compound; symmetry; method; result
Co₃MnN₄; I4̄2m, #121; r²SCAN; volume per atom 9.9 Å^3/atom
Ba₄BiInO₈; Cmmm, #65; r²SCAN; VB1–VB2 splitting 0.14 eV